First-principles data

cubic rubidium protactinium sulfide RbPaS3 in Pm-3m, Rb_i center
functional: r²SCAN+rVV10 with HSE06 band edges
remark: further charges may be stable
number of unpaired electrons per defect of charge +1: 0.00
number of unpaired electrons per defect of charge 0: 1

monoclinic As2SeS2 in P21/c, Vac_Se center
functional: r²SCAN+rVV10 with HSE06 band edges
remark: further charges may be stable
number of unpaired electrons per defect of charge +2: 0.00
number of unpaired electrons per defect of charge 0: 0.00
number of unpaired electrons per defect of charge -1: 1

CuScHfSe4 in Imma, Nb on Hf's site
functional: r²SCAN with HSE06 band edges
number of unpaired electrons per defect of charge +1: 0.00
number of unpaired electrons per defect of charge 0: 1

CaTi2O5 in Pbam, Al on Ti's site, site 4e at 0 0 0.24
functional: r²SCAN with HSE06 band edges
remark: further charges may be stable
number of unpaired electrons per defect of charge 0: 1
number of unpaired electrons per defect of charge -1: 0.00

monoclinic cesium bismuth molybdenum oxide Cs5BiMo4O16 in C2/c, Mo_Bi center
functional: r²SCAN with HSE06 band edges
number of unpaired electrons per defect of charge +3: 0.00
number of unpaired electrons per defect of charge +2: 1
number of unpaired electrons per defect of charge +1: 2
number of unpaired electrons per defect of charge 0: 3

MgHgZn2Se4 in I-42m, Hg vacancy
functional: r²SCAN+rVV10 with HSE06 band edges
remark: further charges may be stable
number of unpaired electrons per defect of charge +2: 0.00
number of unpaired electrons per defect of charge -1: 1
number of unpaired electrons per defect of charge -2: 0.00

orthorhombic LaV2O6(IO3) in Pbcm, O_i center
functional: r²SCAN with HSE06 band edges
remark: further charges may be stable
number of unpaired electrons per defect of charge +4: 2
number of unpaired electrons per defect of charge +2: 0.00
number of unpaired electrons per defect of charge 0: 0.00
number of unpaired electrons per defect of charge -2: 0.00

wurtz-stannite Ag2ZnSiS4, Al_Si center
functional: r²SCAN with HSE06 band edges
number of unpaired electrons per defect of charge 0: 1
number of unpaired electrons per defect of charge -1: 0.00

orthorhombic silver gallium sulfide, Ga_i center
functional: r²SCAN with HSE06 band edges
remark: further charges may be stable
number of unpaired electrons per defect of charge +3: 0.00
number of unpaired electrons per defect of charge +2: 1
number of unpaired electrons per defect of charge +1: 0.00

InAlO3 in P63/mmc, Mg on Al's site
functional: r²SCAN with HSE06 band edges
remark: further charges may be stable
number of unpaired electrons per defect of charge 0: 1
number of unpaired electrons per defect of charge -1: 0.00

sillimanite (Al2SiO5), Si_i center
functional: r²SCAN with HSE06 band edges
number of unpaired electrons per defect of charge -4: 0.00

monoclinic Sr2Bi2O2Se3 in C2/m, Se_O center
functional: r²SCAN with HSE06 band edges
remark: further charges may be stable
number of unpaired electrons per defect of charge +1: 1
number of unpaired electrons per defect of charge 0: 0.00
number of unpaired electrons per defect of charge -2: 0.00

ZrP2S6 in P42/m, S vacancy, site 4j at 0.18 0.84 0
functional: r²SCAN with HSE06 band edges
remark: From another starting structure this defect rearranged the whole cell, so a lower form exists, its energies are upper limits, and its levels may be wrong
number of unpaired electrons per defect of charge +1: 1
number of unpaired electrons per defect of charge 0: 0.00

monoclinic calcium gallate, Vac_Ca center, site 4e at -0.0 0.21 0.13
functional: r²SCAN with HSE06 band edges
number of unpaired electrons per defect of charge +2: 2
number of unpaired electrons per defect of charge -1: 1
number of unpaired electrons per defect of charge -2: 0.00

Ba3V2O8 in R-3m, interstitial H
functional: r²SCAN with HSE06 band edges
remark: further charges may be stable
number of unpaired electrons per defect of charge +1: 0.00
number of unpaired electrons per defect of charge 0: 1
number of unpaired electrons per defect of charge -1: 0.00

Ruddlesden-Popper strontium orthostannate in I4/mmm, Sn_i center
functional: r²SCAN with HSE06 band edges
remark: further charges may be stable
number of unpaired electrons per defect of charge +4: 0.00
number of unpaired electrons per defect of charge +2: 0.00
number of unpaired electrons per defect of charge +1: 1
number of unpaired electrons per defect of charge 0: 0.00